DFT results

[r2SCAN meta-GGA] scandium ruthenium germanide (Sc₂RuGe) (P4/mmm): ε2^inter(3 eV) = 17, ε2^inter(5 eV) = 8.5
[r2SCAN meta-GGA] Y-Ag-Sn compound Y₃Ag₂Sn (Cmmm): ε2^inter(3 eV) = 11, ε2^inter(5 eV) = 6.1
[r2SCAN+rVV10] Ba2CuAs2 (C2/m): ε2^inter(0.5 eV) = 0.25, ε2^inter(0.75 eV) = 0.69, ε2^inter(1 eV) = 1.7, ε2^inter(1.25 eV) = 4.1, ε2^inter(1.5 eV) = 7.4, ε2^inter(2 eV) = 12
[r2SCAN meta-GGA] magnesium rhodium aluminum boride (Mg₂Rh₅AlB₂) (P4/mbm): ε2^inter(3 eV) = 9.9, ε2^inter(5 eV) = 7.0
[r2SCAN meta-GGA] Ca5YIn6 (Immm): ε2^inter(0.5 eV) = 37, ε2^inter(0.75 eV) = 22, ε2^inter(1 eV) = 16, ε2^inter(1.25 eV) = 15, ε2^inter(1.5 eV) = 19, ε2^inter(2 eV) = 19
[r2SCAN meta-GGA] zirconium copper germanide (Zr₂CuGe₄) (Cmcm): ε2^inter(0.5 eV) = 38, ε2^inter(0.75 eV) = 40, ε2^inter(1 eV) = 40, ε2^inter(1.25 eV) = 33, ε2^inter(1.5 eV) = 30, ε2^inter(2 eV) = 26
[r2SCAN meta-GGA] calcium ruthenium gallium phosphide (CaRu₂GaP) (I4mm): ε2^inter(3 eV) = 11, ε2^inter(5 eV) = 6.4
[r2SCAN meta-GGA] La-Ir-Al compound La₂Ir₃Al₅ (Ibam): ε2^inter(0.5 eV) = 54, ε2^inter(0.75 eV) = 38, ε2^inter(1 eV) = 31, ε2^inter(1.25 eV) = 25, ε2^inter(1.5 eV) = 21, ε2^inter(2 eV) = 16
[r2SCAN meta-GGA] La3Zn (P4/mmm): ε2^inter(0.5 eV) = 55, ε2^inter(0.75 eV) = 53, ε2^inter(1 eV) = 39, ε2^inter(1.25 eV) = 38, ε2^inter(1.5 eV) = 29, ε2^inter(2 eV) = 22
[r2SCAN+rVV10] barium palladium phosphide (BaPdP₂) (Amm2): ε2^inter(3 eV) = 5.3, ε2^inter(5 eV) = 6.5
[r2SCAN meta-GGA] calcium palladium silicide (Ca₃Pd₂Si₄) (C2/m): ε2^inter(0.5 eV) = 48, ε2^inter(0.75 eV) = 29, ε2^inter(1 eV) = 19, ε2^inter(1.25 eV) = 16, ε2^inter(1.5 eV) = 13, ε2^inter(2 eV) = 11
[r2SCAN meta-GGA] W-Ru-Be compound WRu₂Be (Fm-3m): ε2^inter(0.5 eV) = 4.9, ε2^inter(0.75 eV) = 9.8, ε2^inter(1 eV) = 18, ε2^inter(1.25 eV) = 15, ε2^inter(1.5 eV) = 17, ε2^inter(2 eV) = 25
[r2SCAN meta-GGA] Ca2IrCuAl (Imm2): ε2^inter(3 eV) = 8.8, ε2^inter(5 eV) = 3.8
[r2SCAN meta-GGA] BaPd2Zn (Pmmn): ε2^inter(3 eV) = 8.8, ε2^inter(5 eV) = 3.8
[r2SCAN meta-GGA] Ba-Mg-Cu-Ga compound BaMgCuGa (R3m): ε2^inter(0.5 eV) = 38, ε2^inter(0.75 eV) = 45, ε2^inter(1 eV) = 39, ε2^inter(1.25 eV) = 23, ε2^inter(1.5 eV) = 18, ε2^inter(2 eV) = 10
[r2SCAN meta-GGA] Hf2NbNi (P4/mmm): ε2^inter(0.5 eV) = 80, ε2^inter(0.75 eV) = 84, ε2^inter(1 eV) = 57, ε2^inter(1.25 eV) = 39, ε2^inter(1.5 eV) = 40, ε2^inter(2 eV) = 19